DFT results

We ran PBEsol on P_{Ge} (site 7 of 7) in Ge7Si5C2 (R3m) (14.3% P) and found that its electronic density of states near the Fermi level (within about 0.4 eV) is 0.152 states/eV per atom.
When Ge_{Si} in Ta5AlSi2 (I4/mcm) (25% Ge) is calculated with LDA+SOC, the electronic density of states near the Fermi level (within about 0.4 eV) is 0.280 states/eV per atom.
We ran r2SCAN+SOC on neutral V_{Rh} in La2Rh3Zn (R-3m) (24-atom cell) and found that its electronic density of states near the Fermi level (within about 0.4 eV) is 0.473 states/eV per atom.
We ran SOGGA on Ir6Cu6Al11Ga (Cm) (far pair) and found that its electronic density of states near the Fermi level (within about 0.4 eV) is 0.100 states/eV per atom.
We ran PBEsol on Hg substituting for Zn in Sc3Cu2Zn (P4/mmm) (1 in 4) and found that its electronic density of states near the Fermi level (within about 0.4 eV) is 0.845 states/eV per atom.
We ran HSE06 on Pb_{Al} (next to 1 Au and 3 Ge) in CaAuAl4Ge2 (R-3m) (1 in 16) and found that its electronic density of states near the Fermi level (within about 0.4 eV) is 0.145 states/eV per atom.
We ran r2SCAN on neutral V_{C} in Ti4AuGaC2 (P-6m2) (32-atom cell) (remark: doubtful: the average over energy may be far from the value at the Fermi level itself, and can even change the other way) and found that its electronic density of states near the Fermi level (within about 0.4 eV) is 0.603 states/eV per atom.
When a neutral Ge vacancy (next to 2 Co and 4 Fe) in Fe5CoGe6 (P2/m) (24-atom cell) is calculated with PBEsol, the electronic density of states near the Fermi level (within about 0.4 eV) is 0.807 states/eV per atom, the spin polarisation near the Fermi level is -51.13 %, the total spin magnetic moment of the cell is 14.59 μ_B and the largest local spin magnetic moment μ_spin is 1.618 μ_B.
We ran HSEsol on Sn_{Mo} in cubic BaMoO3 (1 in 8) and found that its electronic density of states near the Fermi level (within about 0.4 eV) is 0.234 states/eV per atom.
When La3Ir2 (R-3) is calculated with HISS, the electronic density of states near the Fermi level (within about 0.4 eV) is 0.628 states/eV per atom.
When Pb substituting for In in Nb3In (Pm-3n) (1 in 8) is calculated with WC, the electronic density of states near the Fermi level (within about 0.4 eV) is 1.328 states/eV per atom.
When neutral V_{Mn} (next to 4 Fe and 4 Mn) in Mn2FeSi (I4/mmm) (32-atom cell) is calculated with r2SCAN-L, the electronic density of states near the Fermi level (within about 0.4 eV) is 0.958 states/eV per atom, the spin polarisation near the Fermi level is 8.49 %, the total spin magnetic moment of the cell is 51.17 μ_B and the largest local spin magnetic moment μ_spin is 2.988 μ_B.
When Pt3SeS3Te2 (P3m1) is calculated with r2SCAN+D3(BJ), the electronic density of states near the Fermi level (within about 0.4 eV) is 0.299 states/eV per atom.
We ran BLYP on As_{Au} (4-fold site) in Ni3Au3Te8 (R-3m) (1 in 6) and found that its electronic density of states near the Fermi level (within about 0.4 eV) is 0.633 states/eV per atom.
We ran HSE06 on Zr2WMoC4 (P2/m) and found that its electronic density of states near the Fermi level (within about 0.4 eV) is 0.242 states/eV per atom.
When Sn_{Ga} in Zr4GaC2P (P-6m2) (1 in 4) is calculated with PBEsol, the electronic density of states near the Fermi level (within about 0.4 eV) is 0.393 states/eV per atom.
We ran PBEsol on Y3Pd12Ag (P4/mmm) and found that its electronic density of states near the Fermi level (within about 0.4 eV) is 0.711 states/eV per atom.
We ran WC on Co_{Pd} in YScPd (Pnma) (1 in 8) and found that its electronic density of states near the Fermi level (within about 0.4 eV) is 1.092 states/eV per atom.
We ran vdW-DF-cx on neutral Si_{i} in LaZnSi (P6_3/mmc) (36-atom cell) and found that its electronic density of states near the Fermi level (within about 0.4 eV) is 0.499 states/eV per atom.
When C substituting for N (site 1 of 3) in Al5BN3As3 (P3m1) (1 in 12) is calculated with r2SCAN, the electronic density of states near the Fermi level (within about 0.4 eV) is 0.067 states/eV per atom.
When W substituting for Zr (site 1 of 3) in Zr10Si7 (P-31m) (1 in 30) is calculated with HSE12s, the electronic density of states near the Fermi level (within about 0.4 eV) is 0.425 states/eV per atom.
When Ga_{Al} (site 2 of 2) in V12Al3Ge (Pmmm) (1 in 6) is calculated with PBEsol, the electronic density of states near the Fermi level (within about 0.4 eV) is 1.347 states/eV per atom.
When Sn4Cd3HgS8 (P-3m1) is calculated with r2SCAN, the electronic density of states near the Fermi level (within about 0.4 eV) is 0.210 states/eV per atom.
When Cu substituting for In (6-fold site) in Pt2In3 (P-3m1) (1 in 18) is calculated with HSE06, the electronic density of states near the Fermi level (within about 0.4 eV) is 0.206 states/eV per atom.